[HSE06] AgCu2PdCl8 (P2/m): calculated VBM–CBM gap = 1.0 eV
[r2SCAN] WCr5 (Cmmm): bulk elastic modulus = 142 GPa
[r2SCAN] Ca2MgCu4Ge3 (P-4m2): ρλ along the worst axis = 14.9 ×10⁻¹⁶ Ω m²
[r2SCAN] MnNiCu2 (I4/mmm): total magnetic moment per atom = 1.1 Bohr magnetons per atom
[r²SCAN+rVV10] Cs2HgI (Cmcm): reflectance (λ = 450 nm) = 8 %, reflectance (λ = 550 nm) = 9 %, reflectance (λ = 633 nm) = 12 %, reflectance (λ = 650 nm) = 13 %
[r2SCAN] Zr2TiIn (C2/m): ωp = 1.85 eV, vF,rms = 1.85 ×10⁵ m/s, ρλ = 29.4 ×10⁻¹⁶ Ω m², smallest principal plasma frequency = 1.51 eV, ωp,max = 2.09 eV, resistivity × MFP along the best axis = 25.3 ×10⁻¹⁶ Ω m²
[r2SCAN] La8Si5Sb (I-4): bulk elastic modulus = 53 GPa
[r2SCAN] Y2Pt4AgGa3 (P-4m2): number of electrons in occupied 4s states per Ga atom = 1.2, normalized first moment of the occupied Ga 4s projected density of states about EF = -7.10 eV, number of electrons in occupied 4p states per Ga atom = 2.3, normalized first moment of the occupied Ga 4p projected density of states about EF = -3.65 eV